First-principles data

crystal & case & theory & remark & result \\
\hline
methylated amorphous SiO2 (a model of SiOCH), with 2.8 Si-CH3 and 1.4 OH per nm² & reaction O-H* + HfCp2Me2 → O-Hf(C5H5)2Me* + CH4 (HfCp2Me2 = bis(cyclopentadienyl)dimethylhafnium), 1.45 nm² cell & ωB97M-V//r2SCAN+rVV10 & not checked against measurements; one patch of a glass that a learned potential made; the slab may have a lower form & reaction energy (from the separated reactants to the adsorbed products) -2.84 eV; reaction energy (from the separated reactants to the separated products) -2.66 eV; desorption energy of the gaseous product 0.18 eV \\
CCCCHO* → CCCCO* + H* on Ru(10$\bar{1}$1) & - & optB88-vdW//rev-vdW-DF2 & not checked against measurements & reaction energy (each species adsorbed separately) 0.23 eV \\
surface reaction NO(ads) → N(ads) + O(ads) on Al-terminated RuAl(100) & - & optB88-vdW//rev-vdW-DF2 & not checked against measurements & reaction energy (each species adsorbed separately) -1.89 eV \\
amorphous HfO$_{2}$ with 6.7 OH/nm² & reaction O-H* + Hf(MeCp)2Me2 → O-Hf(MeCp)2Me* + CH4 (Hf(MeCp)2Me2 = dimethylbis(methylcyclopentadienyl)hafnium) at a full inhibitor layer of (dimethylamino)trimethylsilane (bound by SiMe3(NMe2) + H* → SiC3H9* + C2H7N; 2.5 per nm²), 1.19 nm² cell & HSE06-D3(BJ)//r2SCAN+rVV10 & not checked against measurements; a surface atom is drawn up, over an unknown barrier; one patch of a glass that a learned potential made & reaction energy (from the separated reactants to the adsorbed products) -1.11 eV; reaction energy (from the separated reactants to the separated products) -0.86 eV \\
bare Mo(110) slab & reaction Mo(CO)6 → Mo(CO)6* (between the inhibitors) at a full inhibitor layer of trimethylamine (bound by NMe3 → C3H8N* + ½ H2; 3.3 per nm²), 1.54 nm² cell & rev-vdW-DF2//r2SCAN+rVV10 & not checked against measurements & reaction energy (from the separated reactants to the adsorbed products) -1.97 eV \\
non-crystalline AlN & reaction Al-N + HCl → Al-Cl + H-N of one molecule with one Al-N bond, lowest found in a search over such bonds & r2SCAN+rVV10 & this method missed its lab check on reaction energies; a learned potential made the glass; the search is unsure in glasses with a metal; the attacked bond doesn't fully break & reaction energy (from the free gas and the empty glass, negative if favourable) -0.74 eV \\
elementary step CCHCHCCHC* + * → CCHCHC* + CHC* on Co(0001) & - & RPBE//rev-vdW-DF2 & not checked against measurements & reaction energy (each species adsorbed separately) 0.03 eV \\
p-OSG (SiCOH) with 2 CH3 per 3 Si (cell composition Si$_{27}$C$_{18}$O$_{45}$H$_{54}$) & reaction Si-O + HCl → Si-Cl + H-O of one molecule with one Si-O bond, at one 1.62 Å bond picked as typical, with the attacked Si bonded to 3 O and 1 C, and the leaving O to 2 Si at an angle of 150° to the bond & r2SCAN on r2SCAN+rVV10 geometries & the same calculation in r2SCAN+rVV10 missed its lab check on reaction energies; the glass is a bond-switching model & reaction energy (from the free gas and the empty glass, negative if favourable) 0.62 eV \\
surface dissociation step CH$_{3}$CH(CH$_{3}$)NC(CH$_{3}$)N* + * → CH$_{3}$CH(CH$_{2}$)NC(CH$_{3}$)N* + H* on Al/Co-terminated CoAl(110) & - & RPBE//rev-vdW-DF2 & not checked against measurements & reaction energy (each species adsorbed separately) 0.13 eV \\
surface reaction SiIN(C(CH$_{3}$)(NCH(CH$_{3}$)$_{2}$))(CH(CH$_{3}$)$_{2}$)(ads) → SiN(C(CH$_{3}$)(NCH(CH$_{3}$)$_{2}$))(CH(CH$_{3}$)$_{2}$)(ads) + I(ads) on CoSi(100) with Co/Si termination & - & r2SCAN+rVV10//rev-vdW-DF2 & not checked against measurements; the slab's lower magnetic state isn't used & reaction energy (each species adsorbed separately) 0.09 eV \\
a-Si$_{3}$N$_{4}$ with 4.3 NH$_{2}$/nm² and 4.3 NH/nm² & reaction SiMe2Cl2 → SiC2H6Cl* + Cl* (SiMe2Cl2 = dichlorodimethylsilane), 1.16 nm² cell & HSE06-D3(BJ)//r2SCAN+rVV10 & not checked against measurements; its edge-sharing tetrahedra may be unusually reactive; one patch of a glass that a learned potential made; the slab has a lower form & reaction energy (from the separated reactants to the adsorbed products) -1.03 eV \\
surface dissociation step Al(CH$_{3}$)I$_{2}$* + * → Al(CH$_{3}$)I* + I* on Al/Sc-terminated Al$_{3}$Sc(111) & - & RPBE//rev-vdW-DF2 & this method puts whole depositions too far uphill & reaction energy (each species adsorbed separately) -0.22 eV \\